Calculated properties

Q: What does r2SCAN+rVV10 give for single Fe atom on freestanding graphene with an alternating N/O-substituted divacancy of 4 rim atoms (remark: not checked against measurements; the atom falls into the opening, which then holds it; leaving the opening costs more)?
A: The through-plane migration barrier across the sheet from the landing site is 0.00 eV.

Q: What does r2SCAN+rVV10 give for one Mg atom on free-standing pristine monolayer 1H-MoSe2 (remark: not checked against measurements; the saddle is unconfirmed; assumes that the spin changes freely)?
A: The through-plane migration barrier across the sheet from the landing site is 3.23 eV.

Task: estimate the HSE06+rVV10 on r2SCAN+rVV10 geometries result for single Sn atom on freestanding pristine monolayer GaS (remark: not checked against measurements; assumes that the spin changes freely).
Answer: through-plane migration barrier across the sheet from the landing site 1.95 eV

Task: estimate the RPBE on rev-vdW-DF2 geometries result for one Li atom on a free-standing 1H-TaS2 sheet with an isolated Ta vacancy (remark: not checked against measurements; a trap on the path costs more to leave).
Answer: through-plane migration barrier across the sheet from the landing site 0.29 eV